First-principles data

- Cu2HgCd2S5 (space group R3m, #160): DFT-r2SCAN calculated density 5.408 g/cm^3, nearest-neighbor distance averaged over all atoms 2.376 Å, lattice parameter a 3.910 Å, c lattice constant 49.59 Å, mean distance between the copper site and the 4 closest atoms 2.318 Å
- TaNa3S2Se2 (space group Fmm2, #42): DFT-r2SCAN calculated density 3.964 g/cm^3, nearest-neighbor distance averaged over all atoms 2.548 Å, lattice parameter a 9.494 Å, lattice constant b 10.99 Å, c lattice constant 7.576 Å, mean distance between the sodium site and the 6 closest atoms 3.085 Å
- Ni3W (space group P63/mmc, #194): DFT-r2SCAN calculated density 12.86 g/cm^3, nearest-neighbor distance averaged over all atoms 2.510 Å, lattice parameter a 5.036 Å, c lattice constant 4.234 Å, mean distance between the nickel site and the 12 closest atoms 2.544 Å
- PtSr2Se (space group P4/mmm, #123): DFT-r2SCAN (remark: doubtful: two programs disagree under PBEsol) calculated density 6.226 g/cm^3
- AgFeBa2 (space group R3m, #160): DFT-PBEsol calculated density 5.012 g/cm^3, nearest-neighbor distance averaged over all atoms 2.978 Å, lattice parameter a 4.485 Å, c lattice constant 25.02 Å, mean distance between the silver site and the 3 closest atoms 2.589 Å
- TaSeS (space group P2/m, #10): r2SCAN+rVV10 calculated density 7.676 g/cm^3, nearest-neighbor distance averaged over all atoms 2.506 Å, lattice parameter a 5.917 Å, lattice constant b 3.425 Å, c lattice constant 12.60 Å, angle β between the conventional lattice vectors a and c 98.49 degrees
- InGa2Sb3 (space group P63mc): DFT-r2SCAN calculated density 5.534 g/cm^3, nearest-neighbor distance averaged over all atoms 2.690 Å, lattice parameter a 4.420 Å, c lattice constant 21.97 Å, mean distance between the antimony site and the 4 closest atoms 2.722 Å
- GaAlZnO4 (space group Imma, #74): DFT-r2SCAN calculated density 5.436 g/cm^3, nearest-neighbor distance averaged over all atoms 1.932 Å, lattice parameter a 5.760 Å, lattice constant b 5.835 Å, c lattice constant 8.220 Å, mean bond length at the Ga site for 6-fold coordination 1.981 Å
- Sn3S (space group R-3c, #167): DFT-r2SCAN calculated density 6.174 g/cm^3, nearest-neighbor distance averaged over all atoms 2.850 Å, lattice parameter a 6.945 Å, c lattice constant 15.00 Å, mean distance between the tin site and the 2 closest atoms 2.850 Å
- Zn6Se5S (space group P31m, #157): DFT-r2SCAN calculated density 5.107 g/cm^3, nearest-neighbor distance averaged over all atoms 2.404 Å, lattice parameter a 6.870 Å, c lattice constant 6.515 Å, mean bond length at the S site for 4-fold coordination 2.348 Å, mean bond length at the Se site for 4-fold coordination 2.452 Å
- AlPtZr (space group P-62m, #189): DFT-PBEsol calculated density 9.933 g/cm^3, nearest-neighbor distance averaged over all atoms 2.672 Å, lattice parameter a 7.025 Å, c lattice constant 3.676 Å, mean distance between the zirconium site and the 15 closest atoms 3.151 Å
- Ru6WTa (space group P4/mmm, #123): DFT-r2SCAN calculated density 14.10 g/cm^3, nearest-neighbor distance averaged over all atoms 2.700 Å, lattice parameter a 3.851 Å, c lattice constant 7.713 Å, mean distance between the tungsten site and the 12 closest atoms 2.703 Å
- ScLa3O (space group Pm-3m, #221): DFT-r2SCAN calculated density 5.888 g/cm^3, nearest-neighbor distance averaged over all atoms 2.775 Å, lattice parameter a 5.126 Å, mean distance between the scandium site and the 12 closest atoms 3.625 Å
- PdKS6Br (space group P312, #149): DFT-PBEsol calculated density 2.995 g/cm^3, nearest-neighbor distance averaged over all atoms 2.494 Å, lattice parameter a 5.565 Å, c lattice constant 8.633 Å, mean distance between the sulfur site and the 2 closest atoms 2.387 Å
- Ge3S2SeTe3 (space group R3, #146): rVV10 calculated density 5.091 g/cm^3, nearest-neighbor distance averaged over all atoms 2.695 Å, lattice parameter a 6.261 Å, c lattice constant 21.44 Å, mean distance between the germanium site and the 6 closest atoms 2.957 Å
- LaRa2PO6 (space group Fm-3m, #225): DFT-PBEsol calculated density 8.451 g/cm^3, nearest-neighbor distance averaged over all atoms 2.054 Å, lattice parameter a 8.263 Å, mean distance between the phosphorus site and the 6 closest atoms 1.756 Å
- ordered FrRb2I2.5Br0.5 (space group C2/m, #12): DFT-r2SCAN calculated density 3.948 g/cm^3, nearest-neighbor distance averaged over all atoms 3.681 Å, lattice parameter a 27.72 Å, lattice constant b 5.277 Å, c lattice constant 9.151 Å, angle β between the conventional lattice vectors a and c 109.2 degrees
- Mg4SbPN6 (space group Cm, #8): DFT-r2SCAN calculated density 3.799 g/cm^3, nearest-neighbor distance averaged over all atoms 1.862 Å, lattice parameter a 5.774 Å, lattice constant b 9.965 Å, c lattice constant 5.075 Å, angle β between the conventional lattice vectors a and c 90.32 degrees
- B33 PtHf: DFT-PBEsol calculated density 17.04 g/cm^3, nearest-neighbor distance averaged over all atoms 2.716 Å, lattice parameter a 3.345 Å, lattice constant b 10.23 Å, c lattice constant 4.258 Å, mean distance between the platinum site and the 9 closest atoms 2.808 Å
- MgCd5S4Te2 (space group P3m1, #156): DFT-r2SCAN calculated density 4.797 g/cm^3, nearest-neighbor distance averaged over all atoms 2.589 Å, lattice parameter a 4.300 Å, c lattice constant 20.97 Å, mean distance between the magnesium site and the 4 closest atoms 2.528 Å
- AgSbS (space group C2/m, #12): DFT-r2SCAN calculated density 5.869 g/cm^3, nearest-neighbor distance averaged over all atoms 2.492 Å, lattice parameter a 7.786 Å, lattice constant b 4.404 Å, c lattice constant 8.642 Å, angle β between the conventional lattice vectors a and c 91.92 degrees
- IrCoSi4 (space group R-3m, #166): DFT-r2SCAN calculated density 7.277 g/cm^3, nearest-neighbor distance averaged over all atoms 2.312 Å, lattice parameter a 3.854 Å, c lattice constant 19.35 Å, mean distance between the iridium site and the 8 closest atoms 2.445 Å
- SnTlBr3 (space group R-3, #148): rVV10 calculated density 4.895 g/cm^3, nearest-neighbor distance averaged over all atoms 3.061 Å, lattice parameter a 7.841 Å, c lattice constant 21.51 Å, d_avg (Br site to first-shell neighbours) 3.013 Å
- Cd2ThS4 (space group Cmmm): DFT-r2SCAN calculated density 5.686 g/cm^3, nearest-neighbor distance averaged over all atoms 2.770 Å, lattice parameter a 7.597 Å, lattice constant b 11.05 Å, c lattice constant 4.072 Å, mean distance between the cadmium site and the 6 closest atoms 2.777 Å
- LuKSe2 (space group P-3m1, #164): DFT-r2SCAN calculated density 5.472 g/cm^3, nearest-neighbor distance averaged over all atoms 2.954 Å, lattice parameter a 4.086 Å, c lattice constant 7.807 Å, mean distance between the lutetium site and the 6 closest atoms 2.831 Å
- AuCOBr (space group Pmmn, #59): HSE06+D3 calculated density 4.665 g/cm^3, nearest-neighbor distance averaged over all atoms 1.638 Å, lattice parameter a 4.295 Å, lattice constant b 5.678 Å, c lattice constant 8.900 Å, d_avg (Au site to first-shell neighbours) 1.916 Å
- Cu8Mn (space group I4/mmm, #139): DFT-r2SCAN (remark: not the ground state) calculated density 8.778 g/cm^3, nearest-neighbor distance averaged over all atoms 2.525 Å, lattice parameter a 7.671 Å, c lattice constant 3.622 Å, mean distance between the copper site and the 12 closest atoms 2.556 Å
- CoRuHfP2 (space group I-4m2, #119): DFT-r2SCAN calculated density 9.918 g/cm^3, nearest-neighbor distance averaged over all atoms 2.363 Å, lattice parameter a 3.759 Å, c lattice constant 9.489 Å, mean distance between the hafnium site and the 16 closest atoms 2.952 Å
- KNaC2N2 (space group Pmc21): DFT-r2SCAN calculated density 0.998 g/cm^3, nearest-neighbor distance averaged over all atoms 1.645 Å, lattice parameter a 4.536 Å, lattice constant b 8.568 Å, c lattice constant 9.775 Å, mean bond length at the K site for 4-fold coordination 2.820 Å
- RuTi2Hf (space group P4/mmm, #123): DFT-r2SCAN calculated density 9.210 g/cm^3, nearest-neighbor distance averaged over all atoms 2.736 Å, lattice parameter a 3.099 Å, c lattice constant 7.045 Å, mean distance between the hafnium site and the 12 closest atoms 3.023 Å
- Ca4RuIr3Ga2Si2 (space group Fmm2): DFT-r2SCAN calculated density 6.980 g/cm^3, nearest-neighbor distance averaged over all atoms 2.624 Å, lattice parameter a 8.475 Å, lattice constant b 8.478 Å, c lattice constant 13.69 Å, mean bond length at the Ir site for 4-fold coordination 2.470 Å
- Fe2YSiGe (space group I4mm, #107): DFT-PBEsol calculated density 6.693 g/cm^3, nearest-neighbor distance averaged over all atoms 2.412 Å, mean bond length at the Ge site for 5-fold coordination 2.361 Å, mean bond length at the Si site for 5-fold coordination 2.297 Å